Q: What does PBEsol on HSE06 geometries give for the N–Hf complex (N_i–Hf_Al) in wurtzite aluminum nitride (charge +1, spin 1/2, about C1 symmetry, nucleus: Al with 4 N at 1.86 to 1.93 Å, 2.35 Å from the atom with the most spin) (remark: the isotropic part lacks core polarization)?
A: The ²⁷Al isotropic hyperfine coupling constant is 28.4 MHz and the ²⁷Al anisotropic hyperfine constant b (A∥ = a + 2b) is 4.58 MHz.

Q: What does r2SCAN on HSE06 geometries give for the Si–Hf complex (Si_Al–Hf_Al) in θ-aluminium oxide (charge -1, spin 1/2, on the Al site with 4 O at a mean 1.77 Å and the Al site with 6 O at a mean 1.93 Å, about Cs symmetry, nucleus: Al with 6 O at 1.78 to 1.98 Å, 3.08 Å from the atom with the most spin, mean of 2 alike) (remark: the isotropic part lacks core polarization)?
A: The ²⁷Al isotropic hyperfine coupling constant is 46.8 MHz and the ²⁷Al anisotropic hyperfine constant b (A∥ = a + 2b) is 1.74 MHz.